Calculated properties

sodium beryllium zinc phosphide (NaBe<sub>2</sub>Zn<sub>2</sub>P<sub>3</sub>) [C2/m]
functional: HSE
remark: doubtful: it includes the strain energy of another functional's geometry
excess enthalpy over a mechanical mixture of R-3m NaBe<sub>4</sub>P<sub>3</sub> and R-3m NaZn<sub>4</sub>P<sub>3</sub>: 87.56 meV/atom